C-type yttrium sesquioxide, Hf-Si pair (HfY–SiY), charge 0, on the Y site with 6 O at 2.25 to 2.33 Å, atom: O with 1 Hf at 2.05 Å and 2 Y at 2.17 to 2.19 Å, 2.1 Å from the defect; r2SCAN ΔSCF (remark: such values missed their lab check); O 1s core-level shift relative to the perfect crystal: -0.34 eV; initial-state contribution to the O 1s core-level shift relative to the perfect crystal: -0.38 eV; core-hole screening component of the oxygen 1s XPS chemical shift vs. the defect-free crystal: 0.04 eV
orthorhombic diantimony triselenide, Pd interstitial (Pd_{i}); r2SCAN+rVV10 with HSE06 band edges (remark: a lower state may be missing; a charge may not be stable; a further charge may be stable); max. stable charge state q: 4 e
alpha-Al2O3 (R-3c), Te on O's site, net spin 0 μB at charge +2 and 1 μB at charge +1; HISS (remark: this method missed its lab check); (+2/+1) CTL above the VBM: 4.18 eV; (+2/+1) CTL below the CBM: 5.27 eV
cobalt at the coincidence-lattice interface of molybdenum (110) with the nitrogen-terminated (0001) face of WC-type TaN, A = 1.05 nm² per solute, coincidence lattice of 15:14 surface meshes, azimuthal rotation 0.4°, TaN strained by 1.4% and -0.7%; RPBE (remark: the same calculation in r2SCAN missed its lab check; an idealized interface, with no sites tried inside the TaN; the fracture surfaces are metastable); change in ideal work of separation per segregant atom, Rice-Wang thermodynamic model, segregant on the TaN fracture surface (negative if embrittling): -0.25 eV
(0001) face of α-quartz (SiO2), originally adsorbate-free and capped by Si-O-Si bridges, with 0.7 × 10¹⁴ O atoms/cm² each replaced by 2 Cl, reaction O(surface) + 2 HCl(g) → 2 Cl(surface) + H2O(g), simulation cell with a 1.44 nm² cross-section parallel to the surface; RPA@PBEsol//r2SCAN+rVV10 (remark: not checked against measurements; a rebuilt layer, which a real surface needn't reach); integral reaction energy at this coverage, averaged from zero coverage: 0.21 eV
bilayer GaS, parallel, AbbA/AbbA stacking, out-of-plane pressure of 8 GPa, stacking labeled bottom to top, anions in uppercase; HSE06-D3(BJ) on r2SCAN+rVV10 geometries (remark: not checked against measurements; sensitive to the layer spacing, which this method didn't relax); energy (enthalpy) referenced to the AbbA BccB stacking: 420.69 meV per unit cell
ordered Hf0.5Zr0.5O2 (Pc, #7), Mg-Y pair (MgHf–YZr), atomically ordered alloy, global-minimum geometry for each charge state q; r2SCAN (remark: the pair may not be bound; not checked against measurements); relaxation volume of the defect with charge -3, electron chemical potential at the VBM: 9.8 Å^3; charge-state -3 relaxation volume, Fermi level pinned to the conduction band edge: 3.6 Å^3; change in formation energy per unit tensile biaxial strain in the (001) plane for charge state -3 with the Fermi level at the valence band maximum: -140 meV/%; formation energy change per unit tensile strain under [100] uniaxial stress, q = -3, EF at the valence band maximum: 24 meV/%
non-crystalline In-Zn oxide of metal composition In:Zn = 2:1, In atom (bonded to 6 O at 2.13 to 2.32 Å), undefected host, quenched structure no. 6; LAK on r2SCAN geometries (remark: such values missed their lab check, which had only other elements; a learned potential made the glass); ¹¹⁵In C_Q: -173 MHz
SiI2OCH3 adsorbed on Si-terminated NbSi2(10-12) precovered with 11.7 O per nm², 1.53 nm² cell; rev-vdW-DF2 (remark: this method missed its lab check on clean surfaces; the surface itself rearranges; the layer rearranges into a lower form than its reference; may include a further rebuilding of the surface); E_form relative to CH4, H2O, SiH4, HI and H2 gases: -2.94 eV
reaction AlH2(N(CH3)2)* → AlH2* + N(CH3)2* on Al-terminated D023-ZrAl3(110); rev-vdW-DF2 (remark: this method missed its lab check); forward activation barrier from the adsorbed reactant: 0.79 eV; energy of the activated complex relative to the reactant in the gas phase: -1.72 eV
zircon (ZrSiO4), H interstitial (H_{i}), charge +1, C1 symmetry, local vibrational mode: the 2nd highest of 4, a bend or wag of H across its bond to O; HSE06 at r2SCAN's lattice; harmonic frequency ω: 1256 1/cm
O-doped InAlP2 (P4̅m2), 1.56% O_P, 3.4×10²⁰ cm⁻³, neutral dopants arranged periodically in an ordered alloy, fixed undoped r2SCAN cell, without spin-orbit interaction; TASK on r2SCAN geometries (remark: not checked against measurements); doped-to-undoped conduction band velocity ratio at the filling level for one electron per dopant, corrected for supercell band folding: 0.83; conduction-band unfolding weight at the nominal Fermi energy for one electron per impurity: 100 %; O character of the CB (at EF for 1 e⁻ per dopant): 0.8 %; projected weight of the undoped conduction band on the atom to be replaced, at the level one electron per dopant would reach: 0.7 %
cubic trimolybdenum silicide (Mo3Si) (Pm-3n, #223), vacancy-assisted Al migration, substitutional on the Mo site, paired with V_Mo; RPBE on r2SCAN geometries (remark: the same calculation in r2SCAN missed its lab check; an upper bound); extrinsic diffusion activation energy (fixed vacancy concentration): 1.92 eV
(010)-oriented β-Ga2O3 with a hydroxylated surface (terminal OH: 5.8 × 10¹⁴ cm⁻², bridging OH: 5.8 × 10¹⁴ cm⁻²), F atom (in F5W; bonded to W; accepting an H bond from O; one of 4 alike) of the adsorbed product of the step O-H* + WF6 → O-WF5* + HF, areal coverage of 0.73 per square nanometer; r2SCAN on r2SCAN+rVV10 geometries (remark: the product may have lower forms); Bader atomic charge q(F) in the electronic ground state: -0.64 e; QTAIM charge of F in the presence of the core hole, including the hole's charge: 0.04 e; ΔN_Bader of the adsorbate (core-hole state minus ground state, overestimates charge transfer): 0.20; initial-state F 1s CLS range over like atoms (max − min): 0.21 eV
NiCp2 adsorbed on Al-terminated Ni2Al3(10-11); optB88-vdW//rev-vdW-DF2 (remark: the same calculation in rev-vdW-DF2 missed its lab check); surface binding energy of the adsorbate, Eb (negative if bound): -1.95 eV; formation energy relative to Ni(s), CH4(g) and H2(g): 10.91 eV
2D TiOI2 (monolayer, NbOI2 prototype), structure relaxed starting from a polar configuration; r2SCAN (remark: not checked against measurements); VBM relative to the vacuum level above: -5.577 eV; E_CBM − E_vac (top side): -5.048 eV
hexagonal aluminium nitride (AlN) (P63mc, #186), cleavage fracture on a (10-10) plane decorated with Si_Al substitutional defects, wurtzite (B4), planar density of Si: 1.62 at./nm² (1 per 4 planar primitive cells), electrically neutral cell, cut through the 1.79 Å interlayer gap, termination: Al and N on both sides, Si on the relaxed post-cleavage surface; r2SCAN (remark: may depend on the slab's thickness; on a k-mesh that may miss the band edges); calculated slab band gap including surface states: 0.80 eV
O vacancy with 2 N in place of 2 O beside it near the interface of amorphous La2O3 on amorphous SiO2, 0.5 Å from interface 1 on the amorphous La2O3 side; HSE06 (remark: one site in one model; not checked against measurements); E_pass (N2 and O2 molecular references, < 0 if exothermic) at EF = E_midgap of amorphous La2O3: 6.27 eV
F2 on pristine cubic (bixbyite) In2O3(111), coverage 0.56 per nm², reacted: split into 2 × F (on In), 1 F-F bond opened; ωB97M-V//r2SCAN+rVV10 (remark: not checked against measurements; other products may be lower); adsorption energy with surface reaction, referenced to the gas-phase molecule (exothermic negative): -4.04 eV
monoclinic zirconium(IV) oxide, Al-vacancy pair (AlZr–VO), charge 0, spin 1/2, on the O site with 3 Zr at a mean 2.09 Å, about C1 symmetry, nucleus: O with 1 Al at 1.92 Å and 2 Zr at 2.04 to 2.07 Å, 3.7 Å from the atom with the most spin; DD-PBE0 on HSE06 geometries (remark: the sign means little, as η is near 1); CQ(¹⁷O): 0.54 MHz
[Mn(C4H4O6)(H2O)4]⁺ cation in water, octahedral, quintet, ligand bound by 1 alcohol O and 1 carboxyl O, protonated at alcohol O and carboxyl O; ligand, in any protonation state: L-tartrate; ωB97M-V/SMD//B3LYP-D4 with no outer waters; IAO partial charge of Mn: 1.67 e; summed intrinsic-atomic-orbital charge over the L-tartrate ligand: -1.11 e; mean IAO partial charge on the H₂O ligands: 0.11 e; IAO partial charge of the most positively charged hydrogen atom: 0.450 e; atomic spin population of manganese: 3.88
Hf(NMe2)4 adsorbed on Ge(100)-(2×1), with one SH and one H on each dimer, and every SH on the same side of the row, coverage 0.78 per nm², intact; r2SCAN+rVV10 (remark: at best metastable, as a reacted form is lower in r2SCAN+rVV10); net QTAIM charge of the adsorbate: 0.00 e; adsorption-induced vacuum level shift: -0.32 eV
In-N bond breaking by H3PO4(aq) in InN modeled as an In(OH)2(H2O)-NH2 cluster, 3 extra explicit H2O, [etchant] = 1 M, incoming ligand coordinates to the metal first; r2SCAN-D4/SMD//B3LYP-D4 (remark: this method missed its lab check; includes the metal's uptake of water; the metal may hold too few waters); reactant-complex free energy at 25 °C, referenced to the free reactants: -71.8 kJ mol⁻¹; relative free energy ΔG of IM1 at 25 °C (bond still intact, new ligand other than water at the metal centre, separated reactants taken as zero): -85.5 kJ mol⁻¹; ΔG of TS2 vs. separated reactants (In–O formation, 25 °C): -60.8 kJ mol⁻¹; Gibbs free energy change at 25 °C from the separated reactants to the second intermediate, with the bond intact and a new non-water ligand on the metal center: -77.3 kJ mol⁻¹; ΔG(TS3, In–N cleavage) vs. separated reactants at 25 °C: -30.1 kJ mol⁻¹
hexagonal lanthanum sesquioxide (P-3m1, #164), Hf-O pair (Hf_{La}–O_{i}), charge +1, on the O site with 6 La at 2.73 Å, atom: O with 1 O at 1.47 Å, 1 Hf at 2.24 Å and 3 La at 2.50 to 3.11 Å, part of the defect; r2SCAN; ground-state q_Bader(O): -0.76 e
β-Si3N4(10-10) surface with 4.5 NH2 and 4.5 NH groups per nm², Cl atom (bonded to Zr; accepting an H bond from N; one of 2 alike) of intact adsorbed ZrCl4, areal coverage of 0.76 per square nanometer; r2SCAN ΔSCF on r2SCAN+rVV10 geometries (remark: its lab check passed, but had no case like this); EB(Cl 2p3/2) (adsorbate-free surface E_vac = 0, calibrated to one experimental line): 202.72 eV
Si(100)-(2×1):I with one I per dimer atom, etch step (*Si)2(*SiI)SiI + H2O(g) + H2O(g) → (*Si)2(*SiI)Si(OH) + HI(g) + H2O(g) (H2O replacing I, with a second H2O as the proton's relay), computational cell spanning 1.18 nm² in the surface plane; r2SCAN+rVV10 (remark: includes the strain of a crowded layer; its k-points omit Γ, so the gap may be too wide); vacuum-referenced highest occupied eigenvalue of the slab prior to the step: -5.53 eV; vacuum-referenced lowest unoccupied eigenvalue of the slab prior to the step: -4.13 eV; highest occupied eigenvalue of the reacted slab, referenced to the vacuum level, with no gas-phase products present: -5.46 eV
non-crystalline Ga-Zn oxide of metal composition Ga:Zn = 2:1, Ga atom (bonded to 4 O; 3.41 Å from the defect) at an O vacancy holding one H (charge +1; as H on metal; the missing O was bonded to 2 Ga and 1 Zn; nearest metals Ga at 1.8 Å, Zn at 2.1 Å, Ga at 2.7 Å, Ga at 3.6 Å and Ga at 3.6 Å); LAK on r2SCAN geometries (remark: such values missed their lab check; a learned potential made the glass); ⁷¹Ga quadrupolar coupling constant C_Q: -11.4 MHz
baddeleyite-type hafnium(IV) oxide, La-Ta pair (LaHf–TaHf), charge -1, spin 1/2, about C1 symmetry, nucleus: O with 1 Ta at 2.04 Å and 2 Hf at 2.08 to 2.13 Å, 2.04 Å from the atom with the most spin; PBEsol on HSE06 geometries; a_iso(¹⁷O): 3.68 MHz; anisotropic part b of the ¹⁷O hyperfine interaction (A∥ = a_iso + 2b): -2.98 MHz; net unpaired spin inside the atomic Voronoi polyhedron: 0.036 electrons
surface reaction HCOOH* → COOH* + H* over Ru(0001) at a chd coverage of 1.9 per nm², 1.59 nm² cell, chd: 1,3-cyclohexadiene; harmonic transition-state theory on rev-vdW-DF2 (remark: this method missed its lab check on clean surfaces' barriers); log10 k_fwd (s⁻¹) at 200 °C: 10.7; log10 k_fwd (s⁻¹) at 300 °C: 11.1; log10 k_fwd (s⁻¹) at 400 °C: 11.3; log10 of the reverse reaction rate per site in s⁻¹ at unit coverages and 300 °C: 4.1
Si2N2O (amorphous, surface groups per nm²: 1.7 NH2, 3.4 OH, 3.4 NH), etch step (*N)(*O)2Si(NH2) + H2O(g) → (*N)(*O)Si(NH2)(OH) + *OH (H2O breaking the Si-O back bond), at the Si atom initially bonded to two O (1.63, 1.64 Å) and two N (1.71, 1.72 Å), 1.63 Å bond cleaved, 1.18 nm² surface cell; HSE06-D3(BJ)//r2SCAN+rVV10 (remark: not checked against measurements; its edge-sharing tetrahedra may be unusually reactive; one patch of a glass that a learned potential made; one site of one small amorphous model; the surface is metastable, as it has a lower form); product energy relative to the separated reactants: 0.32 eV
Zn2SnO4 (P4122) with Mo on 6.25% of the Zn sites (1.5×10²¹ cm⁻³), periodic array of neutral dopants, site beside 6 O, at the undoped r2SCAN lattice, no spin-orbit coupling; TASK on r2SCAN geometries (remark: the same calculation in HSE06 missed its lab check); calculated band gap change of the undoped host at the same electron concentration in a jellium background: -0.055 eV; blue shift of the absorption edge of the undoped host at the same electron concentration in jellium: 1.244 eV; conductivity effective mass of the undoped host with an equal electron concentration in jellium: 0.481 mₑ; Drude plasma frequency of the pristine host with the same electron concentration and a uniform compensating background: 2.10 eV
non-crystalline In-Ga oxide of metal composition In:Ga = 1:2, O atom (bonded to 1 In and 2 Ga; 3.83 Å from the defect) at interstitial H (charge -1; as H on metal; nearest metals Ga at 1.8 Å, In at 2.0 Å, In at 2.7 Å, Ga at 3.2 Å and In at 3.4 Å); r2SCAN (remark: such values missed their lab check; a learned potential made the glass; usually not the lowest form at this charge; the sign means little, as η is near 1); oxygen-17 quadrupolar coupling C_Q: 4.77 MHz; EFG asymmetry parameter η: 0.90